| compound | space group | system | functional | nearest-neighbour Ta–Ga distance, charge state +2 [Å] | nearest-neighbour Ta–Ga distance, charge state +1 [Å] | nearest-neighbour Ta–Ga distance, charge state 0 [Å] |
|---|---|---|---|---|---|---|
| Ga7AlAs8 | F-43m | interstitial Ta, an ordered alloy | r2SCAN meta-GGA | 2.66 | 2.53 | 2.51 |